Simulation summary

[PBEsol] ordered ZnSe0.25S0.5Te0.25 (space group I-4): atomic volume = 21.9 A^3/atom